With ωB97M-V/SMD//B3LYP-D4, we obtain for the aqueous cleavage of the Si-O bond of Si((CH2)3NH2)(OH)2-OSiH3 (a cluster model of a low-k film or a silane's monolayer) by HF with H3O⁺ (3 more waters included explicitly, 1 mol dm⁻³ etchant with its components already associated, proceeds associatively) (remark: this method missed its lab check) a Gibbs energy of the reactant complex relative to the separated reactants (25 °C) of -44.9 kJ/mol, a Gibbs energy of the first transition state relative to the separated reactants (Si-F forms, 25 °C) of -1.0 kJ/mol, a Gibbs energy of the first intermediate relative to the separated reactants (adduct, 25 °C) of -11.1 kJ/mol, a Gibbs energy of the second intermediate relative to the separated reactants (adduct, 25 °C) of -29.4 kJ/mol, a Gibbs energy of the third transition state relative to the separated reactants (Si-O breaks, 25 °C) of -23.4 kJ/mol and a Gibbs energy of the product complex relative to the separated reactants (25 °C) of -51.3 kJ/mol.

With optB88-vdW//rev-vdW-DF2, we obtain for *AlCl₂I → *AlCl₂ + *I on the Al/Sc-terminated Al₃Sc(111) facet (remark: the same calculation in rev-vdW-DF2 missed its lab check) an activation barrier from the adsorbed reactant of 0.10 eV and an energy of the transition state relative to the gas-phase reactant of -2.11 eV.

Calculations on the Nᵢ defect in beta-gallium oxide (overall spin moment 1 μB when the defect charge is +4, 0 μB when it is +3) with HSE06 (remark: the same atoms are lower as another defect; such values missed their lab check) yield an effective phonon energy (charge +4, along the +4/+3 configuration coordinate) of 37 meV, a relaxation energy (charge +3, from the geometry of charge +4) of 2.04 eV, a Huang Rhys factor (charge +3, from the geometry of charge +4) of 41, an effective phonon energy (charge +3, along the +4/+3 configuration coordinate) of 47 meV and an emission width at 0 K (electron capture at charge +4) of 0.68 eV.

With r²SCAN-D4//ωB97X-D3(BJ), we obtain for dissociative electron ionisation of an isolated TaF₅ molecule giving neutral TaF₄, F⁺ and 2 outgoing electrons (remark: not checked against measurements) a thermochemical threshold energy at 0 K of 23.62 eV.

With ωB97M-V//r²SCAN+rVV10, we obtain for the reaction O-H* + Hf(NMe2)4 → O-Hf(NMe2)3* + HNMe2 (with further changes of bonds; Hf(NMe2)4 = tetrakis(dimethylamido)hafnium) on amorphous Si₂N₂O surface model with NH₂, OH and NH groups at respective areal densities of 1.7, 3.4 and 3.4 nm⁻² (supercell area of 1.18 nm²) (remark: r2SCAN+rVV10 missed its lab check on barriers; its edge-sharing tetrahedra may be unusually reactive; one patch of a glass that a learned potential made; the slab has a lower form) a transition-state energy (relative to the separated reactants) of -1.70 eV and a largest barrier from a minimum on the path itself of 0.19 eV.

With PBE0-D3(BJ)//ωB97X-D3(BJ), we obtain for the gas-phase silylation YCl3 + Si2H6 → Y(SiH3)Cl2 + SiH3Cl (remark: not checked against measurements; the saddle lies below the separated products) an activation enthalpy at 298 K (from separated reactants, singlet path) of 87.3 kJ/mol.

Calculations on a surface O atom (bonded to Si, and to Al of the adsorbate; level with the adsorbate-free surface's top heavy atom; one of 2 alike) beside the adsorbed product of the step O-H* + O-AlEt2* → (O)2AlEt* + C2H6 (earlier: AlEt3 monomer binds at O-H and loses Et as C2H6) on amorphous SiO2 with 4.1 OH per nm² (coverage 0.69 per nm²) with PBEsol ΔSCF on r²SCAN+rVV10 geometries (remark: its lab check passed, but had no case like this; one small patch, and a learned potential made the glass; the surface is metastable, as it has a lower form; the product may have lower forms) yield a core-level O 1s binding energy (from the vacuum level of the adsorbate-free surface, calibrated to one measured line) of 537.67 eV and a core-level O 1s binding-energy shift (relative to the substrate's own line) of -0.49 eV.

Calculations on Pt on C's site in 3C-SiC (F-43m) (neutral) with HSE06 (partly with r²SCAN force constants) + T-matrix and Boltzmann transport (remark: the same calculation in r2SCAN missed its lab check; from a small supercell, whose images affect the defect strongly) yield a threshold defect concentration (lowering the lattice thermal conductivity at 300 K by 10%) of 1.7e+18 cm⁻³ and a threshold defect concentration (lowering the lattice thermal conductivity at 300 K by 50%) of 2.8e+19 cm⁻³.

Calculations on the reaction CCCC* → 2 C2* on Si-terminated C54-TiSi2(111) with optB88-vdW//rev-vdW-DF2 (remark: not checked against measurements; the surface itself rearranges) yield a reaction energy (each species adsorbed separately) of 0.31 eV.

Calculations on substitutional V at the W site in freestanding monolayer 2H-WSe₂ under 4% biaxial tensile strain with r²SCAN+rVV10 (remark: a lower bound, as the guest's own compounds aren't counted; not checked against measurements) yield a formation energy when neutral (W-rich, with V from bcc V) of -0.51 eV and a formation energy when neutral (Se-rich, with V from bcc V) of -1.99 eV.

Calculations on the aqueous cleavage of the Si-O bond of SiF3-OSi(OH)3 (a cluster model of SiO2) by HF (3 further explicit waters, etchant at 1 mol/L, associative path) with ωB97M-V/SMD//B3LYP-D4 (remark: this method missed its lab check) yield a gas-phase electronic part of the Gibbs energy barrier at 25 °C of 74.4 kJ/mol, a continuum solvation part of the Gibbs energy barrier at 25 °C of -50.3 kJ/mol, a zero-point part of the Gibbs energy barrier at 25 °C of -0.6 kJ/mol, a thermal enthalpy part of the Gibbs energy barrier at 25 °C of -2.7 kJ/mol and an entropic (-TΔS) part of the Gibbs energy barrier at 25 °C of 6.4 kJ/mol.

Calculations on the removal of one oxygen atom from an isolated RuO(OH) molecule to leave Ru(OH) with CCSD(T)//ωB97X-D3(BJ) (remark: not checked against measurements; some of this molecule's thresholds have a large triples correction; a ground state's spin is unsure) yield a bond dissociation energy at 0 K of 5.55 eV.

With r2SCAN, we obtain for an O atom (bonded to 2 In and 1 Ga; 3.77 Å from the defect) at interstitial H (charge -1; as H on metal; nearest metals In at 1.8 Å, Ga at 1.8 Å, In at 3.1 Å, Ga at 3.1 Å and In at 3.4 Å) in non-crystalline In–Ga–Zn oxide with [In]:[Ga]:[Zn] = 3:1:1 (remark: not checked against measurements; a learned potential made the glass; usually not the lowest form at this charge; without the cell's charged background, about 0.2 eV higher per unit of positive charge; with the core hole its sign may differ) an initial-state O 1s binding-energy shift (relative to its element's mean in the defect-free film) of -0.79 eV and an initial-state O 1s binding-energy shift (relative to the same atom without the defect) of -0.58 eV.

Calculations on the reaction MoOF4* + BH2* → MoOF3* + BH2F* on Mo(110) with optB88-vdW//rev-vdW-DF2 (remark: the same calculation in rev-vdW-DF2 missed its lab check) yield an activation barrier from the separately adsorbed reactants of 0.91 eV.

Calculations on the aqueous cleavage of the In-O bond of In(OH)2(H2O)-OIn(OH)2(H2O) (a cluster model of In2O3) by acetic acid (3 further explicit waters, etchant at 1 mol/L, a path on which the metal first binds the new group) with ωB97M-V/C-PCM//B3LYP-D4 (remark: this method missed its lab check; the metal has fewer neighbors than in many solids, so may react far more easily than its film; the metal may hold too few waters; ωB97M-V's barriers on metals are below measured ones; forms with a further bridge, which can be much lower, were left out) yield a Gibbs energy barrier at 25 °C (largest rise from the reactants or any minimum reached first, even off the path) of 44.7 kJ/mol and a log10 of the Eyring rate per bond in s⁻¹ (25 °C, 1 mol/L of etchant) of 5.0.

With r²SCAN-D4//ωB97X-D3(BJ), we obtain for the gas-phase dissociative ionization e⁻ + Zr(CH2SiMe3)Cl3 → Zr(CH2SiMe3)Cl2 + Cl⁺ + 2 e⁻ (remark: not checked against measurements) a thermochemical threshold energy at 0 K of 18.18 eV.

With PBEsol, we obtain for (Be, H) co-doped anatase TiO₂ (1 Be_Ti + 2 H_i in 16 f.u.) (lowest in energy of the arrangements tried, cell shape and volume relaxed, space group P1, parent anatase cell axes with a ≤ b) (remark: the same calculation in r2SCAN+rVV10 missed its lab check) a soft-mode frequency along a of 227 cm-1, a soft-mode frequency along b of 203 cm-1, a soft-mode frequency along c of 317 cm-1, a soft-mode share of the ionic permittivity along a of 0.16, a soft-mode share of the ionic permittivity along b of 0.12 and a soft-mode share of the ionic permittivity along c of 0.15.

With ωB97X-D3(BJ), we obtain for TS(MoO₂Br₂ + CH₃OH → MoO(CH₃O)(OH)Br₂, gas-phase addition) (singlet reaction channel) a magnitude of the imaginary frequency of 1368 cm-1 and a total Hirshfeld charge on the first reactant's atoms of -0.02 e.

Calculations on the gas-phase reaction InMe3(NH3) → InMe3 + NH3 with a collision-limit estimate on PBE0-D3(BJ) (remark: not checked against measurements) yield a log10 of an upper bound on the high-pressure rate constant in s⁻¹ (200 °C) of 10.3, a log10 of an upper bound on the high-pressure rate constant in s⁻¹ (300 °C) of 11.4 and a log10 of an upper bound on the high-pressure rate constant in s⁻¹ (400 °C) of 12.2.

Calculations on the reaction Hacac → C5H7O2* + H* (by C-H scission, with the H going to the surface's N; Hacac = acetylacetone (enol)) on clean TiN(100) (surface cell area 1.16 nm², p = 10 Pa) with transition-state theory on rev-vdW-DF2//r²SCAN+rVV10 (remark: this method missed its lab check on sticking probabilities; with estimated vibrations) yield a log10 of the rate constant of the reaction from the adsorbed state in s⁻¹ (250 °C) of 2.7.

Calculations on a surface O atom (bonded to H and 2 Al, and to Zr of the adsorbate; donating an H bond to O; 0.1 Å above the adsorbate-free surface's top heavy atom; one of 2 alike) beside the adsorbed product of the step O-H* + Zr(NMe2)4 → O-Zr(NMe2)3* + HNMe2 on α-Al₂O₃ (0001) (hydroxylated, bridging OH: 15.3 nm⁻²) (adsorbate coverage of 0.73 per nm²) with r²SCAN ΔSCF on r²SCAN+rVV10 geometries (remark: its lab check passed, but had no case like this; the product may have lower forms) yield a core-level O 1s binding energy (from the vacuum level of the adsorbate-free surface, calibrated to one measured line) of 535.78 eV, a core-level O 1s binding-energy shift (relative to the substrate's own line) of 1.54 eV, an initial-state part of the O 1s shift (relative to the substrate's own line) of 1.10 eV and a final-state (screening) part of the O 1s shift (relative to the substrate's own line) of 0.44 eV.

With DD-PBE0 on r²SCAN geometries, we obtain for an extra Al atom in porous organosilicate dielectric (SiCOH) with 2 CH3 : 3 Si (in charge state +2, E_F = (E_VBM + E_CBM)/2, averaged over the most favourable site per cell) (remark: not checked against measurements; the glass is a bond-switching model) a solution energy (against a free Al atom) of -1.43 eV.

With r²SCAN+rVV10, we obtain for the reaction [C4H10O3P]H* + MoCl5 → [C4H10O3P]MoCl4* + HCl at a full inhibitor layer of butylphosphonic acid (bound by BuPO3H2 + OH* → PC4H10O3* + H2O; 3.3 per nm²) on a-HfO₂ with a surface OH coverage of 6.7 per nm² (supercell area of 1.19 nm²) (remark: not checked against measurements; an unconfirmed saddle; one patch of a glass that a learned potential made) a transition-state energy (relative to the separated reactants) of 0.28 eV and an activation barrier (from the adsorbed state) of 0.86 eV.

Calculations on the asymmetric 46.4° grain boundary (12 -11 5)/(16 -3 -5) (Σ29) in CsCl-type RhAl with RPBE (remark: not checked against measurements) yield a grain boundary energy of 1.4 J/m².

Calculations on the gas-phase dissociative electron attachment e⁻ + NHEt → MeCH=NH + H⁻ (parent molecule: ethylaminyl radical) with r²SCAN-D4//ωB97X-D3(BJ) (remark: not checked against measurements) yield a thermochemical threshold energy at 0 K of 0.61 eV.

Calculations on Ir (Fm-3m) (under a constant hydrostatic pressure of 4 GPa, in tension along [100], other stresses relaxed, stress and strain counted from the hydrostatic state) with r2SCAN (remark: past the first instability in r2SCAN) yield a true tensile stress (at 12.5% tensile strain) of 46.5 GPa, a true tensile stress (at 15% tensile strain) of 50.2 GPa, a true tensile stress (at 17.5% tensile strain) of 52.6 GPa, a true tensile stress (at 20% tensile strain) of 53.9 GPa, a true tensile stress (at 22.5% tensile strain) of 54.2 GPa and a true tensile stress (at 25% tensile strain) of 54.4 GPa.

With r²SCAN + a Boltzmann size-effect model, we obtain for Pt2Si (I4/mmm) ((100) top surface, current in that plane and perpendicular to [010], single crystal with fully diffuse surfaces) (remark: not checked against measurements; its bulk resistivity comes from a calculation that missed its lab check) a thin-film resistivity at 295 K (5 nm thick) of 7.88 μΩ cm, a thin-film resistivity at 295 K (10 nm thick) of 6.07 μΩ cm and a thin-film resistivity at 295 K (20 nm thick) of 4.91 μΩ cm.

Calculations on the conversion of adsorbed CH₃N(CH)CH₃ and adsorbed oxygen into adsorbed CH₃N(C)CH₃ and adsorbed OH on Ru(0001) with r²SCAN+rVV10//rev-vdW-DF2 (remark: the same calculation in rev-vdW-DF2 missed its lab check) yield an activation barrier from the separately adsorbed reactants of 1.30 eV.

With r²SCAN ΔSCF, we obtain for a Ga atom (with a share of the trapped electrons; neighbours O at 1.81, 1.93 and 1.93 Å; nearest metal Ga at 2.52 Å; 1.5 Å from the defect) at an O vacancy (charge 0; the missing O was bonded to 2 Ga and 1 Zn; nearest metals Ga at 1.5 Å, Ga at 1.6 Å, Zn at 2.0 Å, Zn at 2.7 Å and Zn at 3.6 Å) in a-Ga-Zn-O (cation ratio Ga:Zn = 1:2) (remark: not checked against measurements; a learned potential made the glass) a core-level Ga 2p binding-energy shift (relative to its element's mean in the defect-free film) of -0.13 eV.

Calculations on the gas-phase reaction Ru(tBu-amd)2(CO)2 → Ru(tBu-amd)(CO)2 + tBu-amd (tBu-amd: N,N'-di-tert-butylacetamidinato) with PBE0-D3(BJ) yield a shortest Ru-N distance to the leaving ligand in the reactant of 2.116 Å, a longest Ru-N distance to the leaving ligand in the reactant of 2.152 Å, a total Wiberg-Mayer bond order to the leaving ligand of 0.81, a Bader charge on the leaving ligand in the reactant of -0.43 e and an electronic dissociation energy to unrelaxed fragments of 446 kJ/mol.

Calculations on one potassium atom on a free-standing, defect-free graphene sheet with RPBE on r²SCAN+rVV10 geometries (remark: the same calculation in r2SCAN+rVV10 missed its lab check) yield a binding energy (at its deepest site, against the free atom, positive if bound) of 0.89 eV and an energy relative to the free atom (at the transition state for passing through) of 14.34 eV.

Calculations on a free-standing (100) slab of polar orthorhombic (Pca21) ZrO₂ with 6 cation layers (polar c direction, nothing adsorbed, each 51 Å² 1×2 cell with 1 O vacancy and 1 Sr in place of Zr, Sr in the second cation plane from the top) with one-shot HSE06 on r²SCAN+rVV10 orbitals and geometries (remark: not checked against measurements; includes a move of the O vacancy to the surface; the k-mesh can miss a band edge) yield an ionisation energy (face near the dopants) of 8.15 eV, an ionisation energy (far face) of 8.35 eV, an electron affinity (face near the dopants) of 2.92 eV, an electron affinity (far face) of 3.12 eV and a calculated band gap (counting any surface states) of 5.23 eV.